Simulation summary

Cd2Zn3SSe4 [R3m] by HISS => calculated smallest direct gap 2.294 eV, hole mass (harmonic mean over directions) 0.413 m_e, shear modulus (Hill average) 25.22 GPa, Young's modulus (Hill average) 66.82 GPa, elastic constant C11 101.7 GPa, elastic constant C12 44.98 GPa
SnHfS4 [I-4] by r2SCAN => mean electron effective mass 0.61 m_e
TiNiB [Cmcm] by PBEsol => longitudinal speed of sound in a polycrystal 8.087 km/s, transverse speed of sound in a polycrystal 4.758 km/s, elastic Debye temperature 723.0 K
PbMg2SiPAs3 [P1] by PBEsol => bulk modulus 55 GPa
InScY2N4 [Cmmm], at 5 gigapascals by PBEsol on HSE06 bands with spin–orbit coupling => electron mobility at 300 K (mean over directions) 297.8 cm²/(V s)
wurtzite MgSe [P63mc], +2% biaxial strain in the (0001) plane by PBEsol => volume 26.6 Å³/atom
ZrGa2-type Al2Ti, -3% biaxial (100) strain at constant perpendicular cell length by r2SCAN => lowest optical phonon at the zone centre (negative if imaginary) 235.8 cm⁻¹
Nb3WSe4Te4 [P3m1] by SCAN+rVV10 => formation energy -0.54 eV/atom
MoVSi [Ima2] by PET-MAD-S 1.6 (machine-learned potential) => bulk modulus 198 GPa
β-zirconium monosilicide [Cmcm], under uniaxial strain of +2.4% in the [010] direction, other dimensions fixed by HSE06 => calculated band gap 0.00 eV; vs expt.: unstrained ZrSi (phase not stated): band gap = 0 eV (metallic, no gap)
ReRb2CsO4 [I-4], +1.6% equibiaxial strain in (001) by PBEsol => static dielectric constant 9.7
ZrLaBa2O6 [C2/m], -2.4% axial strain in the [010] direction by r2SCAN => longest distance from Zr to its first shell of neighbours 2.117 Å, mean transverse strain 0.666 %
HfTaW2C4 [Cmmm] by r2SCAN => calculated band gap 0.00 eV
ZnHg2STe2 [Cm] by r2SCAN (remark: without LO-TO splitting) => highest zone-center phonon frequency 291 cm-1
Au2Mo [Fd-3m] by r2SCAN-L => formation energy 0.74 eV/atom
Sr2MnSnO6 [I4/m] by PET-OMat-S (machine-learned potential) => volume 12.6 Å³/atom